Within DFT (PBEsol), CdHgBe$_{2}$Te$_{4}$ [No. 156] is found to have a volume of 27.9 A^3/atom.
Hf$_{4}$ZnGaO$_{2}$ [No. 187] was studied in DFT (PBEsol), where its volume equals 15.1 A^3/atom.
AgH4WNS4 [I-4] was studied in rVV10, where its volume equals 16.9 A^3/atom.
BaSr2In4O9 [R32] was studied in DFT (PBEsol), where its volume equals 14.8 A^3/atom.
Within DFT (PBEsol), Ba3Y2S6 [I4/mmm] is found to have a volume of 29.3 A^3/atom.
Within mBEEF, chalcopyrite CuAlTe$_{2}$ is found to have a volume of 27.2 A^3/atom.
Within r2SCAN meta-GGA, Cs$_{2}$TaF$_{4}$ [No. 69] is found to have a volume of 19.9 A^3/atom.
Within r2SCAN-L, CaO$_{2}$ [No. 71] (external pressure of 5 GPa) is found to have a volume of 12.2 A^3/atom.